the H-transfer step from adsorbed CHCHCHCC to the Mo(111) surface, CHCHCHCC* → CCHCHCC* + H* was studied in r2SCAN+rVV10//rev-vdW-DF2 (remark: the same calculation in rev-vdW-DF2 missed its lab check), where its activation barrier relative to the adsorbed reactant equals 0.73 eV.
the F-transfer step from adsorbed CFO to the Rh(211) surface, CFO* → CO* + F* was studied in RPBE//rev-vdW-DF2 (remark: the saddle is mainly another motion than the bond's breaking), where its activation barrier relative to the adsorbed reactant equals 0.27 eV.
Within r2SCAN+rVV10//rev-vdW-DF2, SiHF3* dissociation to SiF3* + H* over the hexagonal MoSi2(10-11) surface with Si termination (remark: the same calculation in rev-vdW-DF2 missed its lab check; the saddle is mainly another motion than the bond's breaking) is found to have an activation barrier relative to the adsorbed reactant of 0.41 eV and an ETS − E(gas-phase reactant) of 0.14 eV.
the reaction RuO(hfac)* → Ru(hfac)* + O* on Ru(0001) (hfac: hexafluoroacetylacetonate) was studied in r2SCAN+rVV10//rev-vdW-DF2 (remark: the same calculation in rev-vdW-DF2 missed its lab check), where its activation barrier relative to the adsorbed reactant equals 0.41 eV.
Within optB88-vdW//rev-vdW-DF2, Al(N(CH3)2)2Cl* → Al(N(CH3)2)2* + Cl* on the Al/Co-terminated CoAl(110) surface (remark: the same calculation in rev-vdW-DF2 missed its lab check; the barrier may be far too high, as the path may not begin at the reactant's lowest pose) is found to have an activation barrier relative to the adsorbed reactant of 0.45 eV and an ETS − E(gas-phase reactant) of -2.30 eV.
the H-transfer step from adsorbed CH3O to the Co(0001) surface, CH3O* → HCHO* + H* was studied in RPBE//rev-vdW-DF2, where its activation barrier relative to the adsorbed reactant equals 1.06 eV.
Within r2SCAN+rVV10//rev-vdW-DF2, decomposition of adsorbed CH2C to adsorbed CH2 and adsorbed atomic carbon on Si-terminated Mo3Si(110) (remark: the same calculation in rev-vdW-DF2 missed its lab check) is found to have an activation barrier relative to the adsorbed reactant of 1.80 eV.
surface decomposition of SiH3F* to SiH3* + F* on the Si termination of Mo5Si3(110) was studied in optB88-vdW//rev-vdW-DF2 (remark: the same calculation in rev-vdW-DF2 missed its lab check; it probably has a faster way to split), where its activation barrier relative to the adsorbed reactant equals 1.26 eV and its ETS − E(gas-phase reactant) equals 0.13 eV.
the reaction SiFI3* → SiI3* + F* on Si-terminated NbSi2(10-12) was studied in r2SCAN+rVV10//rev-vdW-DF2 (remark: the same calculation in rev-vdW-DF2 missed its lab check; the path may rise further; only an estimate, as no saddle converged), where its activation barrier relative to the adsorbed reactant equals 0.39 eV and its ETS − E(gas-phase reactant) equals -0.34 eV.
Within RPBE//rev-vdW-DF2, the dissociation of adsorbed Al(N(CH3)3) into adsorbed Al and adsorbed N(CH3)3 on the Al-terminated RuAl(100) surface (remark: only an estimate, as no saddle converged) is found to have an activation barrier relative to the adsorbed reactant of 0.30 eV.
Within rev-vdW-DF2, TiF* → Ti* + F* on the Si-terminated C49-TiSi2(021) surface (a < c < b) (remark: this method missed its lab check) is found to have an activation barrier relative to the adsorbed reactant of 1.04 eV.
MoO(NH2)Cl2(ad) → MoO(NH2)Cl(ad) + Cl(ad) on β-Mo2N(001) (Mo/N-terminated) was studied in rev-vdW-DF2 (remark: this method missed its lab check; the program warned about an electronic state), where its activation barrier relative to the adsorbed reactant equals 0.56 eV.
the adsorbed-state conversion of Ti(NH)Br into Ti(HBr)N on (100)-oriented TiN with nitrogen/titanium surface termination was studied in rev-vdW-DF2 (remark: this method missed its lab check), where its activation barrier relative to the adsorbed reactant equals 3.05 eV.
the reaction Ti(CH3C(CH2)CH3)(CH3)Cl2* → Ti(CH3)Cl2* + CH3C(CH2)CH3* on Al-terminated Al3Ti(110) was studied in RPBE//rev-vdW-DF2 (remark: the saddle is mainly another motion than the bond's breaking), where its activation barrier relative to the adsorbed reactant equals 0.75 eV.
Within optB88-vdW//rev-vdW-DF2, the Al–C2H5 scission step Al[MeC(NMe)2](C2H5)* → Al[MeC(NMe)2]* + C2H5* on NiAl(110) (Al/Ni-terminated) (Me-amd: N,N'-dimethylacetamidinate) (remark: the same calculation in rev-vdW-DF2 missed its lab check) is found to have an activation barrier relative to the adsorbed reactant of 0.86 eV.
breakdown of Al(CH2CHCH2)I already adsorbed on Al/Ir-terminated IrAl(110) into AlI* and CH2CHCH2* was studied in optB88-vdW//rev-vdW-DF2 (remark: the same calculation in rev-vdW-DF2 missed its lab check), where its activation barrier relative to the adsorbed reactant equals 0.39 eV.